Relaxed structures from a DFT study of SiH3CH3 adsorbed on Ni/Si-terminated NiSi(111) precovered with 1.7 CH2CHCH2 per nm²

They can include metastable forms and reference structures, such as a clean host or a free molecule. Learned potentials proposed many of the starting structures, and made any amorphous part.

A slab (C7H16Ni42Si49), relaxed in rev-vdW-DF2 with the first 51 atoms held:
114
Lattice="12.2077 0 0 -3.6401 9.4845 0 0 0 25" pbc="T T F"
Si 10.925 0.632 6
Si 5.643 3.794 6
Si 0.36 6.955 6
Ni 10.224 2.833 6.214
Ni 4.942 5.995 6.214
Ni -0.341 9.156 6.214
Si 5.426 0.475 6.349
Si 0.144 3.637 6.349
Si 7.069 6.798 6.349
Si 1.746 1.488 6.425
Si 8.671 4.65 6.425
Si 3.389 7.811 6.425
Ni 3.874 2.291 6.56
Ni -1.409 5.453 6.56
Ni 5.516 8.614 6.56
Si 8.455 1.331 6.774
Si 3.172 4.492 6.774
Si -2.11 7.654 6.774
Ni 6.365 2.25 7.511
Ni 1.083 5.412 7.511
Ni 8.008 8.573 7.511
Ni -0.119 1.743 7.78
Ni 6.806 4.905 7.78
Ni 1.523 8.066 7.78
Si 9.998 2.662 8.517
Si 4.716 5.824 8.517
Si -0.567 8.985 8.517
Ni 2.372 1.702 8.731
Ni 9.297 4.863 8.731
Ni 4.015 8.025 8.731
Si 6.102 0.357 8.942
Si 4.499 2.505 8.866
Si 0.82 3.518 8.942
Si -0.783 5.667 8.866
Si 7.745 6.68 8.942
Si 6.142 8.828 8.866
Ni 8.229 1.16 9.077
Ni 2.947 4.321 9.077
Ni -2.336 7.483 9.077
Si 0.603 0.2 9.291
Si 7.528 3.361 9.291
Si 2.246 6.522 9.291
Ni 10.721 1.119 10.028
Ni 5.438 4.28 10.028
Ni 0.156 7.441 10.028
Ni 4.236 0.612 10.296
Ni -1.046 3.773 10.296
Ni 5.879 6.934 10.296
Si 2.147 1.531 11.033
Si 9.072 4.692 11.033
Si 3.789 7.854 11.033
Ni 1.448 3.721 11.201
Ni 8.357 6.915 11.23
Ni 6.728 0.585 11.262
Si 8.871 1.364 11.415
Si 5.17 2.387 11.435
Si 3.572 4.513 11.417
Si -1.716 7.684 11.399
Si -0.09 5.535 11.47
Si 6.825 8.706 11.466
Ni 0.392 0.024 11.583
Ni 7.317 3.174 11.589
Ni 2.055 6.34 11.589
Si 6.655 5.399 11.731
Si 1.348 8.563 11.715
Si -0.327 2.244 11.848
Ni 9.784 3.158 12.598
Ni 4.491 6.256 12.591
Ni -0.859 9.43 12.598
Ni 3.293 2.613 12.815
Ni -2.005 5.831 12.807
Ni 4.933 8.911 12.835
Si 6.506 0.225 13.645
Si 1.322 3.525 13.554
Si 8.187 6.649 13.638
Ni 5.735 2.436 13.659
Ni 0.602 5.744 13.694
Ni 7.406 8.862 13.697
Ni 1.093 8.24 13.847
Ni 6.509 4.97 13.864
Si 0.936 0.323 14
Si 9.478 1.203 13.966
Si 7.845 3.126 13.977
Si 4.339 4.272 14.05
Si 2.728 6.764 14.035
Si -1.061 4.312 14.138
Si -0.983 7.429 14.104
Ni -0.587 2.062 14.166
Si 5.81 7.23 14.249
Si 4.056 0.957 14.264
H 0.142 2.052 15.498
C 1.8 0.041 15.759
C 3.718 4.868 15.784
C 3.567 6.398 15.772
C -1.62 8.009 15.827
C 3.093 0.86 15.931
C 4.901 7.145 15.941
H 2.755 4.389 16.022
H -2.557 7.489 16.082
H 2.855 1.9 16.212
H 4.724 8.19 16.249
H 9.587 3.094 16.368
H 1.061 0.353 16.522
Si 10.969 2.496 16.471
H 4.458 4.54 16.538
H 2.853 6.726 16.549
H -0.859 7.739 16.581
H 3.721 0.437 16.736
H 5.53 6.669 16.714
H 0.057 4.56 17.09
H 10.799 1.183 17.176
C -0.176 3.602 17.578
H 0.774 3.104 17.827
H -0.709 3.813 18.518

A slab (C7H16Ni42Si49), relaxed in rev-vdW-DF2 with the first 51 atoms held:
114
Lattice="12.2077 0 0 -3.6401 9.4845 0 0 0 25" pbc="T T F"
Si 10.925 0.632 6
Si 5.643 3.794 6
Si 0.36 6.955 6
Ni 10.224 2.833 6.214
Ni 4.942 5.995 6.214
Ni -0.341 9.156 6.214
Si 5.426 0.475 6.349
Si 0.144 3.637 6.349
Si 7.069 6.798 6.349
Si 1.746 1.488 6.425
Si 8.671 4.65 6.425
Si 3.389 7.811 6.425
Ni 3.874 2.291 6.56
Ni -1.409 5.453 6.56
Ni 5.516 8.614 6.56
Si 8.455 1.331 6.774
Si 3.172 4.492 6.774
Si -2.11 7.654 6.774
Ni 6.365 2.25 7.511
Ni 1.083 5.412 7.511
Ni 8.008 8.573 7.511
Ni -0.119 1.743 7.78
Ni 6.806 4.905 7.78
Ni 1.523 8.066 7.78
Si 9.998 2.662 8.517
Si 4.716 5.824 8.517
Si -0.567 8.985 8.517
Ni 2.372 1.702 8.731
Ni 9.297 4.863 8.731
Ni 4.015 8.025 8.731
Si 6.102 0.357 8.942
Si 4.499 2.505 8.866
Si 0.82 3.518 8.942
Si -0.783 5.667 8.866
Si 7.745 6.68 8.942
Si 6.142 8.828 8.866
Ni 8.229 1.16 9.077
Ni 2.947 4.321 9.077
Ni -2.336 7.483 9.077
Si 0.603 0.2 9.291
Si 7.528 3.361 9.291
Si 2.246 6.522 9.291
Ni 10.721 1.119 10.028
Ni 5.438 4.28 10.028
Ni 0.156 7.441 10.028
Ni 4.236 0.612 10.296
Ni -1.046 3.773 10.296
Ni 5.879 6.934 10.296
Si 2.147 1.531 11.033
Si 9.072 4.692 11.033
Si 3.789 7.854 11.033
Ni 6.722 0.581 11.231
Ni 8.366 6.884 11.233
Ni 1.447 3.742 11.263
Si 8.851 1.337 11.427
Si 3.595 4.503 11.426
Si -0.109 5.546 11.425
Si -1.712 7.661 11.43
Si 5.198 2.374 11.498
Si 6.834 8.691 11.481
Ni 0.418 0.015 11.573
Ni 7.327 3.181 11.596
Ni 2.039 6.326 11.573
Si -0.291 2.235 11.713
Si 1.375 8.557 11.729
Si 6.596 5.396 11.778
Ni 4.488 6.305 12.549
Ni 9.723 3.095 12.596
Ni -0.787 9.407 12.584
Ni 3.295 2.584 12.84
Ni -1.984 5.752 12.819
Ni 4.953 8.942 12.857
Si 6.561 0.316 13.643
Ni 0.473 5.581 13.632
Si 8.213 6.559 13.626
Ni 5.79 2.55 13.731
Si 1.237 3.364 13.65
Ni 7.527 8.845 13.688
Ni -0.535 1.882 13.841
Si 2.586 6.275 13.937
Ni 1.242 8.118 13.862
Si 1.082 0.39 14.039
Si 7.925 3.568 14.047
Si 4.214 4.358 14.024
Ni 6.337 5.126 13.958
Si -0.925 7.41 14.035
Si 9.592 1.089 14.102
Si 4.187 0.905 14.238
Si 5.9 7.33 14.203
Si -1.184 4.094 14.256
C 1.948 0.038 15.766
C 8.968 1.693 15.828
C 8.792 3.218 15.78
C -1.533 7.993 15.778
C 3.281 0.787 15.93
C 10.11 3.993 15.947
H -2.49 7.506 16.021
H 8.016 1.197 16.073
H 3.103 1.826 16.253
H 9.91 5.03 16.262
H 1.24 0.364 16.549
H 8.067 3.551 16.545
H -0.785 7.667 16.525
H 9.715 1.392 16.584
H 1.877 3.787 16.594
H 3.916 0.302 16.693
H 10.747 3.531 16.722
H 3.195 6.622 16.816
H 0.421 5.539 17.409
Si 1.703 4.815 17.669
C 3.151 6.008 17.729
H 4.105 5.467 17.815
H 3.059 6.684 18.591
H 1.572 4.091 18.972

A slab (C7H16Ni42Si49), relaxed in rev-vdW-DF2 with the first 51 atoms held:
114
Lattice="12.2077 0 0 -3.6401 9.4845 0 0 0 25" pbc="T T F"
Si 10.925 0.632 6
Si 5.643 3.794 6
Si 0.36 6.955 6
Ni 10.224 2.833 6.214
Ni 4.942 5.995 6.214
Ni -0.341 9.156 6.214
Si 5.426 0.475 6.349
Si 0.144 3.637 6.349
Si 7.069 6.798 6.349
Si 1.746 1.488 6.425
Si 8.671 4.65 6.425
Si 3.389 7.811 6.425
Ni 3.874 2.291 6.56
Ni -1.409 5.453 6.56
Ni 5.516 8.614 6.56
Si 8.455 1.331 6.774
Si 3.172 4.492 6.774
Si -2.11 7.654 6.774
Ni 6.365 2.25 7.511
Ni 1.083 5.412 7.511
Ni 8.008 8.573 7.511
Ni -0.119 1.743 7.78
Ni 6.806 4.905 7.78
Ni 1.523 8.066 7.78
Si 9.998 2.662 8.517
Si 4.716 5.824 8.517
Si -0.567 8.985 8.517
Ni 2.372 1.702 8.731
Ni 9.297 4.863 8.731
Ni 4.015 8.025 8.731
Si 6.102 0.357 8.942
Si 4.499 2.505 8.866
Si 0.82 3.518 8.942
Si -0.783 5.667 8.866
Si 7.745 6.68 8.942
Si 6.142 8.828 8.866
Ni 8.229 1.16 9.077
Ni 2.947 4.321 9.077
Ni -2.336 7.483 9.077
Si 0.603 0.2 9.291
Si 7.528 3.361 9.291
Si 2.246 6.522 9.291
Ni 10.721 1.119 10.028
Ni 5.438 4.28 10.028
Ni 0.156 7.441 10.028
Ni 4.236 0.612 10.296
Ni -1.046 3.773 10.296
Ni 5.879 6.934 10.296
Si 2.147 1.531 11.033
Si 9.072 4.692 11.033
Si 3.789 7.854 11.033
Ni 6.702 0.565 11.236
Ni 1.411 3.742 11.249
Ni 8.378 6.887 11.226
Si 8.842 1.331 11.424
Si 5.193 2.387 11.444
Si 3.575 4.526 11.411
Si -1.686 7.671 11.425
Si -0.114 5.54 11.459
Ni 2.019 6.292 11.497
Si 6.804 8.697 11.46
Ni 7.339 3.18 11.589
Ni -3.239 9.482 11.573
Si -0.278 2.215 11.732
Si 6.596 5.403 11.761
Si 1.329 8.536 11.867
Ni 9.77 3.077 12.591
Ni -0.754 9.461 12.605
Ni 3.281 2.667 12.708
Ni 4.4 6.296 12.661
Ni -1.983 5.718 12.843
Ni 4.916 8.936 12.853
Si 6.553 0.414 13.605
Si 8.173 6.527 13.609
Ni 5.815 2.588 13.666
Ni 0.481 5.551 13.662
Si 2.436 6.613 13.725
Ni 7.404 8.763 13.666
Ni -0.405 1.745 13.864
Ni 6.335 5.109 13.925
Si -1.019 7.499 13.944
Si 9.617 1.104 14.043
Si 7.956 3.585 14.034
Si -2.684 9.417 13.958
Si 1.396 3.273 14.109
Si 4.251 4.281 14.13
Ni 1.115 8.444 14.213
Si 4.006 1.247 14.32
Si -1.073 3.979 14.267
Si 5.793 7.287 14.261
H 0.627 8.742 15.622
C 9.02 1.692 15.783
C 2.359 3.081 15.835
C 8.827 3.214 15.76
C 3.073 1.719 15.944
C 10.15 3.974 15.921
C 3.392 4.21 15.857
H 3.712 7.614 15.904
H 8.084 1.176 16.04
H 2.347 0.909 16.141
H 2.933 5.177 16.096
H 9.965 5.035 16.164
Si 2.313 8.171 16.189
H 9.784 1.393 16.524
H 8.109 3.531 16.538
H 4.187 4.026 16.604
H 1.627 3.187 16.659
H 10.75 3.541 16.742
H 6.246 0.012 16.839
H 3.782 1.727 16.793
H 1.053 6.159 16.977
C 1.492 7.043 17.463
H 0.68 7.586 17.969
H 2.217 6.709 18.22

A slab (C7H16Ni42Si49), relaxed in rev-vdW-DF2 with the first 51 atoms held:
114
Lattice="12.2077 0 0 -3.6401 9.4845 0 0 0 25" pbc="T T F"
Si 10.925 0.632 6
Si 5.643 3.794 6
Si 0.36 6.955 6
Ni 10.224 2.833 6.214
Ni 4.942 5.995 6.214
Ni -0.341 9.156 6.214
Si 5.426 0.475 6.349
Si 0.144 3.637 6.349
Si 7.069 6.798 6.349
Si 1.746 1.488 6.425
Si 8.671 4.65 6.425
Si 3.389 7.811 6.425
Ni 3.874 2.291 6.56
Ni -1.409 5.453 6.56
Ni 5.516 8.614 6.56
Si 8.455 1.331 6.774
Si 3.172 4.492 6.774
Si -2.11 7.654 6.774
Ni 6.365 2.25 7.511
Ni 1.083 5.412 7.511
Ni 8.008 8.573 7.511
Ni -0.119 1.743 7.78
Ni 6.806 4.905 7.78
Ni 1.523 8.066 7.78
Si 9.998 2.662 8.517
Si 4.716 5.824 8.517
Si -0.567 8.985 8.517
Ni 2.372 1.702 8.731
Ni 9.297 4.863 8.731
Ni 4.015 8.025 8.731
Si 6.102 0.357 8.942
Si 4.499 2.505 8.866
Si 0.82 3.518 8.942
Si -0.783 5.667 8.866
Si 7.745 6.68 8.942
Si 6.142 8.828 8.866
Ni 8.229 1.16 9.077
Ni 2.947 4.321 9.077
Ni -2.336 7.483 9.077
Si 0.603 0.2 9.291
Si 7.528 3.361 9.291
Si 2.246 6.522 9.291
Ni 10.721 1.119 10.028
Ni 5.438 4.28 10.028
Ni 0.156 7.441 10.028
Ni 4.236 0.612 10.296
Ni -1.046 3.773 10.296
Ni 5.879 6.934 10.296
Si 2.147 1.531 11.033
Si 9.072 4.692 11.033
Si 3.789 7.854 11.033
Ni 6.718 0.567 11.249
Ni 1.438 3.743 11.231
Ni 8.373 6.903 11.267
Si 8.854 1.334 11.431
Si 3.568 4.502 11.422
Si -1.686 7.662 11.432
Si 6.818 8.706 11.427
Si 5.19 2.379 11.463
Si -0.085 5.536 11.496
Ni 0.397 0.003 11.579
Ni 7.344 3.175 11.576
Ni 2.044 6.34 11.597
Si -0.267 2.234 11.729
Si 6.635 5.397 11.711
Si 1.319 8.552 11.767
Ni 9.781 3.082 12.582
Ni 4.442 6.254 12.595
Ni -0.802 9.463 12.559
Ni 3.309 2.625 12.838
Ni -1.986 5.742 12.839
Ni 4.949 8.909 12.821
Si 6.585 0.214 13.642
Si 1.28 3.466 13.643
Ni 7.399 8.737 13.642
Ni 5.888 2.51 13.676
Ni 0.509 5.7 13.73
Si 8.162 6.52 13.651
Ni 6.388 5.038 13.837
Ni -0.399 1.791 13.863
Ni 1.059 8.274 13.946
Si 9.645 1.086 14.041
Si 8.005 3.548 14.026
Si 2.643 6.713 14.042
Si -1.061 7.509 14.032
Si -2.698 9.432 13.956
Si 4.268 0.998 14.13
Si 4.312 4.242 14.101
Si -1.098 4.064 14.241
Si 5.74 7.247 14.257
C 9.03 1.678 15.78
C 8.857 3.207 15.759
C 3.68 4.842 15.827
C 3.506 6.369 15.779
H 2.951 1.222 15.909
C 10.177 3.977 15.924
C 4.823 7.146 15.946
H 8.073 1.189 16.023
H 2.723 4.353 16.065
H 9.979 5.025 16.207
H 4.616 8.184 16.256
H 9.774 1.363 16.535
H 8.139 3.528 16.535
H 2.779 6.701 16.543
H 4.422 4.539 16.589
H 10.801 3.53 16.716
H 5.46 6.688 16.723
H 0.083 1.527 16.954
Si 2.459 0.945 17.318
H -1.348 8.952 17.447
H 0.999 2.95 17.506
C 0.862 1.868 17.652
H 3.552 1.396 18.232
H 0.514 1.699 18.682

A slab (C7H16Ni42Si49), relaxed in rev-vdW-DF2 with the first 51 atoms held:
114
Lattice="12.2077 0 0 -3.6401 9.4845 0 0 0 25" pbc="T T F"
Si 10.925 0.632 6
Si 5.643 3.794 6
Si 0.36 6.955 6
Ni 10.224 2.833 6.214
Ni 4.942 5.995 6.214
Ni -0.341 9.156 6.214
Si 5.426 0.475 6.349
Si 0.144 3.637 6.349
Si 7.069 6.798 6.349
Si 1.746 1.488 6.425
Si 8.671 4.65 6.425
Si 3.389 7.811 6.425
Ni 3.874 2.291 6.56
Ni -1.409 5.453 6.56
Ni 5.516 8.614 6.56
Si 8.455 1.331 6.774
Si 3.172 4.492 6.774
Si -2.11 7.654 6.774
Ni 6.365 2.25 7.511
Ni 1.083 5.412 7.511
Ni 8.008 8.573 7.511
Ni -0.119 1.743 7.78
Ni 6.806 4.905 7.78
Ni 1.523 8.066 7.78
Si 9.998 2.662 8.517
Si 4.716 5.824 8.517
Si -0.567 8.985 8.517
Ni 2.372 1.702 8.731
Ni 9.297 4.863 8.731
Ni 4.015 8.025 8.731
Si 6.102 0.357 8.942
Si 4.499 2.505 8.866
Si 0.82 3.518 8.942
Si -0.783 5.667 8.866
Si 7.745 6.68 8.942
Si 6.142 8.828 8.866
Ni 8.229 1.16 9.077
Ni 2.947 4.321 9.077
Ni -2.336 7.483 9.077
Si 0.603 0.2 9.291
Si 7.528 3.361 9.291
Si 2.246 6.522 9.291
Ni 10.721 1.119 10.028
Ni 5.438 4.28 10.028
Ni 0.156 7.441 10.028
Ni 4.236 0.612 10.296
Ni -1.046 3.773 10.296
Ni 5.879 6.934 10.296
Si 2.147 1.531 11.033
Si 9.072 4.692 11.033
Si 3.789 7.854 11.033
Ni 8.343 6.882 11.246
Ni 6.705 0.588 11.267
Ni 1.447 3.731 11.261
Si 8.865 1.367 11.383
Si 5.186 2.387 11.429
Si 3.578 4.526 11.39
Si -1.732 7.648 11.419
Ni 7.317 3.153 11.537
Si -0.105 5.53 11.473
Si 6.847 8.702 11.48
Ni 0.409 0.02 11.611
Ni 2.058 6.342 11.58
Si 1.364 8.549 11.699
Si -0.331 2.235 11.77
Si 6.614 5.385 11.88
Ni 9.767 3.163 12.547
Ni -0.814 9.387 12.579
Ni 4.478 6.28 12.661
Ni 4.912 8.971 12.727
Ni 3.311 2.504 12.799
Ni -1.99 5.774 12.873
Ni 5.777 2.372 13.632
Si 1.316 3.393 13.643
Si 8.16 6.696 13.632
Ni 0.578 5.631 13.681
Ni 7.417 8.912 13.732
Si 7.829 3.219 13.835
Si 4.297 4.242 13.817
Ni 1.212 8.102 13.803
Si 9.51 1.232 13.933
Si 1.032 0.403 14.048
Ni -0.567 1.961 13.957
Si -0.927 7.417 14.047
Si 6.683 0.152 14.119
Si 4.203 0.811 14.238
Si -1.046 4.151 14.227
Ni 6.422 5.139 14.189
Si 2.672 6.407 14.19
Si 5.644 7.512 14.321
H 5.892 4.987 15.676
C 1.924 0.036 15.763
C -1.509 8.001 15.793
C 3.242 0.808 15.906
C 3.444 6.696 15.946
C 4.502 7.808 15.915
C 3.811 9.19 15.869
H 8.174 0.502 16.119
H 3.051 1.868 16.148
H -2.441 7.477 16.051
H 3.871 5.741 16.293
H 9.163 3.875 16.405
H 1.211 0.352 16.548
H -0.741 7.71 16.534
H 7.796 6.634 16.595
H 2.623 6.958 16.638
H 3.015 9.218 16.637
H 3.856 0.385 16.722
Si 7.121 5.306 16.676
H 5.136 7.751 16.82
H 7.784 2.938 17.045
C 8.299 3.909 17.087
H 6.146 5.423 17.816
H 8.676 4.056 18.112

A slab (C7H16Ni42Si49), relaxed in rev-vdW-DF2 with the first 51 atoms held:
114
Lattice="12.2077 0 0 -3.6401 9.4845 0 0 0 25" pbc="T T F"
Si 10.925 0.632 6
Si 5.643 3.794 6
Si 0.36 6.955 6
Ni 10.224 2.833 6.214
Ni 4.942 5.995 6.214
Ni -0.341 9.156 6.214
Si 5.426 0.475 6.349
Si 0.144 3.637 6.349
Si 7.069 6.798 6.349
Si 1.746 1.488 6.425
Si 8.671 4.65 6.425
Si 3.389 7.811 6.425
Ni 3.874 2.291 6.56
Ni -1.409 5.453 6.56
Ni 5.516 8.614 6.56
Si 8.455 1.331 6.774
Si 3.172 4.492 6.774
Si -2.11 7.654 6.774
Ni 6.365 2.25 7.511
Ni 1.083 5.412 7.511
Ni 8.008 8.573 7.511
Ni -0.119 1.743 7.78
Ni 6.806 4.905 7.78
Ni 1.523 8.066 7.78
Si 9.998 2.662 8.517
Si 4.716 5.824 8.517
Si -0.567 8.985 8.517
Ni 2.372 1.702 8.731
Ni 9.297 4.863 8.731
Ni 4.015 8.025 8.731
Si 6.102 0.357 8.942
Si 4.499 2.505 8.866
Si 0.82 3.518 8.942
Si -0.783 5.667 8.866
Si 7.745 6.68 8.942
Si 6.142 8.828 8.866
Ni 8.229 1.16 9.077
Ni 2.947 4.321 9.077
Ni -2.336 7.483 9.077
Si 0.603 0.2 9.291
Si 7.528 3.361 9.291
Si 2.246 6.522 9.291
Ni 10.721 1.119 10.028
Ni 5.438 4.28 10.028
Ni 0.156 7.441 10.028
Ni 4.236 0.612 10.296
Ni -1.046 3.773 10.296
Ni 5.879 6.934 10.296
Si 2.147 1.531 11.033
Si 9.072 4.692 11.033
Si 3.789 7.854 11.033
Ni 6.725 0.562 11.231
Ni 1.439 3.742 11.23
Ni 8.371 6.903 11.267
Si 8.854 1.337 11.429
Si 3.568 4.5 11.425
Si -1.688 7.665 11.424
Si 6.818 8.707 11.426
Si 5.191 2.369 11.479
Si -0.084 5.535 11.498
Ni 0.398 0.005 11.58
Ni 7.343 3.176 11.573
Ni 2.044 6.343 11.596
Si -0.267 2.235 11.729
Si 6.634 5.396 11.713
Si 1.315 8.559 11.775
Ni -0.796 9.466 12.549
Ni 9.78 3.083 12.583
Ni 4.438 6.256 12.597
Ni -1.985 5.744 12.84
Ni 4.943 8.912 12.818
Ni 3.309 2.62 12.853
Si 6.572 0.235 13.623
Si 1.28 3.482 13.644
Ni 7.402 8.739 13.635
Ni 5.883 2.521 13.684
Ni 0.505 5.712 13.734
Si 8.163 6.521 13.652
Ni 6.389 5.042 13.84
Ni -0.396 1.795 13.863
Si 9.645 1.085 14.03
Si 8.002 3.545 14.033
Si -1.068 7.523 14.012
Ni 1.056 8.287 13.954
Si -2.695 9.434 13.962
Si 4.309 4.249 14.101
Si 2.64 6.724 14.051
Si 4.256 1.007 14.196
Si -1.098 4.064 14.242
Si 5.74 7.254 14.256
C 9.035 1.665 15.773
C 8.864 3.192 15.761
C 3.69 4.85 15.829
C 3.513 6.374 15.782
C 10.188 3.955 15.927
C 4.827 7.156 15.946
H 8.081 1.171 16.016
H 2.738 4.356 16.08
H 9.995 4.997 16.232
H 4.619 8.194 16.255
H 9.786 1.346 16.52
H 8.151 3.511 16.542
H 2.79 6.7 16.549
H 4.441 4.549 16.583
H 10.821 3.491 16.705
H 5.467 6.701 16.723
H 1.244 8.719 16.925
H -1.428 7.22 17.147
H 0.496 5.753 17.203
Si -0.165 6.908 17.887
C 0.967 8.405 17.944
H 0.465 9.252 18.433
H 1.887 8.183 18.504
H -0.533 6.48 19.272

A slab (C7H16Ni42Si49), relaxed in rev-vdW-DF2 with the first 51 atoms held:
114
Lattice="12.2077 0 0 -3.6401 9.4845 0 0 0 27.5" pbc="T T F"
Si 10.925 0.632 6
Si 5.643 3.794 6
Si 0.36 6.955 6
Ni 10.224 2.833 6.214
Ni 4.942 5.995 6.214
Ni -0.341 9.156 6.214
Si 5.426 0.475 6.349
Si 0.144 3.637 6.349
Si 7.069 6.798 6.349
Si 1.746 1.488 6.425
Si 8.671 4.65 6.425
Si 3.389 7.811 6.425
Ni 3.874 2.291 6.56
Ni -1.409 5.453 6.56
Ni 5.516 8.614 6.56
Si 8.455 1.331 6.774
Si 3.172 4.492 6.774
Si -2.11 7.654 6.774
Ni 6.365 2.25 7.511
Ni 1.083 5.412 7.511
Ni 8.008 8.573 7.511
Ni -0.119 1.743 7.78
Ni 6.806 4.905 7.78
Ni 1.523 8.066 7.78
Si 9.998 2.662 8.517
Si 4.716 5.824 8.517
Si -0.567 8.985 8.517
Ni 2.372 1.702 8.731
Ni 9.297 4.863 8.731
Ni 4.015 8.025 8.731
Si 6.102 0.357 8.942
Si 4.499 2.505 8.866
Si 0.82 3.518 8.942
Si -0.783 5.667 8.866
Si 7.745 6.68 8.942
Si 6.142 8.828 8.866
Ni 8.229 1.16 9.077
Ni 2.947 4.321 9.077
Ni -2.336 7.483 9.077
Si 0.603 0.2 9.291
Si 7.528 3.361 9.291
Si 2.246 6.522 9.291
Ni 10.721 1.119 10.028
Ni 5.438 4.28 10.028
Ni 0.156 7.441 10.028
Ni 4.236 0.612 10.296
Ni -1.046 3.773 10.296
Ni 5.879 6.934 10.296
Si 2.147 1.531 11.033
Si 9.072 4.692 11.033
Si 3.789 7.854 11.033
Ni 6.723 0.561 11.233
Ni 1.44 3.742 11.229
Ni 8.371 6.904 11.266
Si 8.853 1.337 11.43
Si 3.568 4.501 11.425
Si -1.688 7.665 11.427
Si 6.817 8.708 11.428
Si 5.19 2.369 11.481
Si -0.084 5.535 11.498
Ni 0.397 0.005 11.58
Ni 7.343 3.176 11.573
Ni 2.044 6.343 11.596
Si -0.267 2.236 11.729
Si 6.632 5.396 11.713
Si 1.312 8.558 11.779
Ni 9.779 3.085 12.583
Ni 4.438 6.257 12.597
Ni -0.797 9.466 12.551
Ni -1.987 5.747 12.84
Ni 4.941 8.914 12.82
Ni 3.308 2.621 12.856
Si 6.57 0.237 13.626
Si 1.279 3.485 13.643
Si 8.16 6.523 13.65
Ni 7.399 8.741 13.637
Ni 5.884 2.523 13.687
Ni 0.505 5.715 13.734
Ni 6.387 5.045 13.841
Ni -0.396 1.796 13.863
Si 9.644 1.089 14.033
Si 8.004 3.552 14.035
Si -1.067 7.522 14.027
Ni 1.055 8.29 13.96
Si -2.697 9.433 13.962
Si 4.307 4.251 14.103
Si 2.639 6.725 14.05
Si 4.255 1.009 14.199
Si -1.097 4.068 14.24
Si 5.736 7.256 14.259
C 9.034 1.673 15.775
C 8.87 3.202 15.763
C 3.689 4.852 15.831
C 3.509 6.375 15.782
C 10.197 3.96 15.929
C 4.821 7.159 15.949
H 8.078 1.184 16.017
H 2.741 4.355 16.085
H 10.013 5.003 16.24
H 4.61 8.199 16.254
H 9.783 1.351 16.523
H 8.159 3.524 16.546
H 2.783 6.7 16.547
H 4.443 4.554 16.583
H 10.83 3.488 16.701
H 5.459 6.707 16.729
H 1.208 8.606 17.199
C 1.471 8.628 18.269
H 2.569 8.663 18.35
H 1.33 5.869 18.584
H 4.711 0.076 18.692
H -0.71 7.081 19.044
Si 0.778 7.131 19.166
H 1.131 7.168 20.616
